DFT results

Compound, Case, Method, d_min(Ru-N) to the leaving ligand in the reactant [Å], Maximum Ru–N bond distance to the dissociating ligand in the undissociated reactant [Å], Total Mayer-Wiberg bond order to the leaving ligand, net Bader charge on the leaving group in the reactant [e], Unrelaxed electronic dissociation energy [kJ/mol]
the gas-phase reaction Ru(iPr-amd)2 → Ru(iPr-amd) + iPr-amd, "iPr-amd: N,N'-diisopropylacetamidinato", PBE0-D3(BJ), 2.071, 2.082, 0.98, -0.49, 477